compound, system, functional, remark, infrared intensity per cell for polarization perpendicular to the surface [km/mol]
low-cristobalite SiO2(101) (single-silanol coverage: 4.9 nm⁻²), "band of the bend of OH bonded to Si (mixed with the Si-O stretch of OH bonded to Si; motion of the slab's own bonds; one mode per cell) at the reacting site before the step O-H* + SiH3(NiPr2) → O-SiH3* + HNiPr2, cell covering 1.6 square nanometres", rev-vdW-DF2, not checked against measurements, 11
"clean Si(001)-2×1, with its top two layers of Ge", "band of the scissor of AsH2 bonded to Ge (one mode per cell) at the reacting site after the step AsH3(g) → AsH2* + H* (at the two atoms of one dimer (bare Ge and bare Ge)), cell covering 2.4 square nanometres", PBEsol, not checked against measurements; the product may have lower forms, 0.1